DFT results

crystal	case	functional	remark	shortest Mo-Mo bond distance [Å]	maximum bond distance r_max(Mo–Mo) [Å]	Mo–Cl bond length to the adsorbate [Å]
bare Mo(110)	surface Mo atom (bonded to 10 Mo, and to Cl of the adsorbate; 0.1 Å above the adsorbate-free surface's top heavy atom; one of 7 alike) beside the adsorbed product of the step MoCl4* → MoCl3* + Cl* (earlier: MoCl5 dissociates at its bond to Cl), coverage 0.89 per nm²	r2SCAN+rVV10	the product may have lower forms	2.63	3.21	2.64